First-principles data

AlN (P63mc), Frank–Shockley partial, Burgers vector 1/6⟨2-203⟩, line along ⟨11-20⟩, fault plane (0001), lowest core structure found, dipole array with cores 16 Å apart
functional: HSE06 on r2SCAN geometries
remark: not checked against measurements
total energy per unit length of dislocation line, E<sub>core</sub> + E<sub>el</sub> + E<sub>SF</sub>, Al/N core average: 2.481 eV/Å

cubic Ta (No. 229), suspended (110)-oriented film, 0.7 nm in thickness,, 3 atomic layers thick, top surface covered by an ordered chlorine overlayer at 6.5 atoms nm⁻², T = 300 K, current ∥ [1-1-1], from atomic-sphere projections
functional: r2SCAN
fraction of the ballistic conductance carried by the adsorbed Cl atoms: 1.4 %
relative contribution of atomic layer 1 from the top to the ballistic conductance: 33.9 %
relative contribution of atomic layer 2 from the top to the ballistic conductance: 23.9 %
relative contribution of atomic layer 3 from the top to the ballistic conductance: 40.7 %